DFT results

Compound & Case & Theory & Remark & Minimum pseudocubic lattice parameter [Å] & Intermediate pseudocubic lattice parameter [Å] & Longest pseudocubic axis [Å] \\
\hline
antipolar Pbca phase of HfO$_2$ with 6.25% Ce substitution on the cation sublattice & clamped to the polar phase's (111) plane at -2% biaxial strain, in its own lowest orientation, one quasi-random Hf30Ce2O64 cell & DFT-LDA & not checked against measurements & 4.953 & 4.991 & 5.153 \\
polar orthorhombic (Pca21) ZrO$_2$ & clamped to the polar phase's (001) plane at +3% biaxial strain, in its own lowest orientation & DFT-LDA & not checked against measurements & 4.910 & 5.167 & 5.370 \\
tetragonal (P42/nmc) Hf0.5Zr0.5O2 with Mg on 3.12% of the cation sites and compensating vacancies on 1.56% of the O sites & clamped to the polar phase's (111) plane at +1% biaxial strain, in its own lowest orientation, one quasi-random Zr16Hf15MgO63 cell & r2SCAN+rVV10 & not checked against measurements; the tetragonal cell is distorted, and is tetragonal only on average & 5.071 & 5.085 & 5.189 \\
Sc:Hf$_{0.5}$Zr$_{0.5}$O$_2$ in the antipolar Pbca phase, 6.25 cation% Sc, with compensating V_O on 1.56% of O sites & clamped to the polar phase's (111) plane at 0% biaxial strain, in its own lowest orientation, one quasi-random Hf15Zr15Sc2O63 cell & DFT (PBEsol) & not checked against measurements & 5.011 & 5.078 & 5.224 \\
polar orthorhombic (Pca21) HfO2 with Ca on 3.12% of the cation sites and compensating vacancies on 1.56% of the O sites & clamped to the polar phase's (111) plane at -1% biaxial strain, in its own lowest orientation, one quasi-random Hf31CaO63 cell & DFT-LDA & not checked against measurements & 4.966 & 5.001 & 5.163 \\
antipolar orthorhombic (Pbca) Hf0.5Zr0.5O2 with Ta on 3.12% of the cation sites and N on 1.56% of the anion sites & stress-free, one quasi-random Zr16Hf15TaO63N cell & r2SCAN meta-GGA & not checked against measurements & 5.023 & 5.079 & 5.245 \\
antipolar orthorhombic (Pbca) ZrO2 with Ti on 18.8% of the cation sites & stress-free, one quasi-random Zr26Ti6O64 cell & r2SCAN meta-GGA & not checked against measurements & 4.981 & 5.049 & 5.215 \\
P21/c HfO$_2$ with 3.12% of the cations replaced by Al and 3.12% by Nb & stress-free, one quasi-random Hf30AlNbO64 cell & r2SCAN+rVV10 & not checked against measurements & 5.078 & 5.155 & 5.264 \\
Ti-doped monoclinic ZrO$_2$ (P21/c) with 6.25% of cation sites substituted & clamped to the polar phase's (111) plane at +2% biaxial strain, in its own lowest orientation, one quasi-random Zr30Ti2O64 cell & DFT-LDA & not checked against measurements & 4.902 & 5.058 & 5.279 \\
antipolar Pbca phase of ZrO$_2$ with 6.25% Ge substitution on the cation sublattice & clamped to the polar phase's (001) plane at +3% biaxial strain, in its own lowest orientation, one quasi-random Zr30Ge2O64 cell & DFT-LDA & not checked against measurements & 4.840 & 5.148 & 5.385 \\
monoclinic (P21/c) Hf0.5Zr0.5O2 with Sc on 6.25% of the cation sites and W on 3.12% of the cation sites & stress-free, one quasi-random Zr15Hf14Sc2WO64 cell & r2SCAN meta-GGA & not checked against measurements & 5.126 & 5.193 & 5.307 \\
t-phase HfO$_2$ (P42/nmc) doped with 12.5% Al (cation-site basis) and 6.25% F (anion-site basis) & stress-free, one quasi-random Hf28Al4O60F4 cell & HSE06 hybrid DFT & not checked against measurements; the tetragonal cell is distorted, and is tetragonal only on average & 5.018 & 5.055 & 5.217 \\
m-Hf$_{0.5}$Zr$_{0.5}$O$_2$ (P21/c) & clamped to the polar phase's (111) plane at 0% biaxial strain, in its own lowest orientation, one quasi-random Hf16Zr16O64 cell & DFT (PBEsol) & not checked against measurements; the monoclinic phase is strongly distorted & 5.071 & 5.174 & 5.393 \\
polar orthorhombic ZrO$_2$ (space group 29) with cation-site Sc at 6.25% and compensating O vacancies on 1.56% of the O sublattice & clamped to the polar phase's (111) plane at 0% biaxial strain, in its own lowest orientation, one quasi-random Zr30Sc2O63 cell & r2SCAN meta-GGA & not checked against measurements & 5.076 & 5.106 & 5.274 \\
tetragonal P42/nmc ZrO$_2$ with Ti substituting 12.5% of the cations & clamped to the polar phase's (111) plane at 0% biaxial strain, in its own lowest orientation, one quasi-random Zr28Ti4O64 cell & r2SCAN+rVV10 & not checked against measurements; the tetragonal cell is distorted, and is tetragonal only on average & 5.046 & 5.059 & 5.257 \\
P-doped monoclinic HfO$_2$ (P21/c) with 12.5% of cation sites doped and charge-compensating cation vacancies on 3.12% of cation sites & stress-free, one quasi-random Hf27P4O64 cell & DFT-LDA & not checked against measurements & 5.060 & 5.086 & 5.250 \\
tetragonal (P42/nmc) phase of ZrO$_2$ doped with Gd on 12.5% of cation sites, with 3.12% of the O sites vacant for charge compensation & clamped to the polar phase's (111) plane at -2% biaxial strain, in its own lowest orientation, one quasi-random Zr28Gd4O62 cell & r2SCAN+rVV10 & not checked against measurements; the tetragonal cell is distorted, and is tetragonal only on average & 5.125 & 5.142 & 5.144 \\
tetragonal (P42/nmc) HfO2 with Nd on 6.25% of the cation sites and compensating vacancies on 1.56% of the O sites & clamped to the polar phase's (111) plane at 0% biaxial strain, in its own lowest orientation, one quasi-random Hf30Nd2O63 cell & DFT (PBEsol) & not checked against measurements; the tetragonal cell is distorted, and is tetragonal only on average & 5.096 & 5.106 & 5.151 \\
polar orthorhombic (Pca21) Hf$_{0.5}$Zr$_{0.5}$O$_2$ with Ti on 6.25% of the cation sites & clamped to the polar phase's (111) plane at -1% biaxial strain, in its own lowest orientation, one quasi-random Hf15Zr15Ti2O64 cell & r2SCAN meta-GGA & not checked against measurements & 5.012 & 5.047 & 5.236 \\
antipolar o-HfO$_2$ (Pbca) containing 3.12% Y and 3.12% Gd on a cation basis plus compensating V_O on 1.56% of the O sublattice & stress-free, one quasi-random Hf30YGdO63 cell & DFT-LDA & not checked against measurements & 4.966 & 5.030 & 5.191 \\
tetragonal (P42/nmc) phase of HfO$_2$ doped with Mg on 3.12% of cation sites, with 1.56% of the O sites vacant for charge compensation & clamped to the polar phase's (111) plane at -3% biaxial strain, in its own lowest orientation, one quasi-random Hf31MgO63 cell & r2SCAN+rVV10 & not checked against measurements; the tetragonal cell is distorted, and is tetragonal only on average & 5.101 & 5.107 & 5.231 \\
Ge-doped monoclinic Hf$_{0.5}$Zr$_{0.5}$O$_2$ (P21/c) with 6.25% of cation sites substituted & clamped to the polar phase's (111) plane at +2% biaxial strain, in its own lowest orientation, one quasi-random Hf15Zr15Ge2O64 cell & r2SCAN+rVV10 & not checked against measurements & 4.949 & 5.141 & 5.284 \\
tetragonal (P42/nmc) phase of HfO$_2$ doped with Y on 6.25% of cation sites, with 1.56% of the O sites vacant for charge compensation & clamped to the polar phase's (111) plane at -2% biaxial strain, in its own lowest orientation, one quasi-random Hf30Y2O63 cell & DFT-LDA & not checked against measurements; the tetragonal cell is distorted, and is tetragonal only on average & 5.006 & 5.018 & 5.110 \\
P21/c ZrO$_2$ with 6.25% of the cations replaced by Al and 3.12% by W & stress-free, one quasi-random Zr29Al2WO64 cell & DFT (PBEsol) & not checked against measurements & 5.103 & 5.158 & 5.305 \\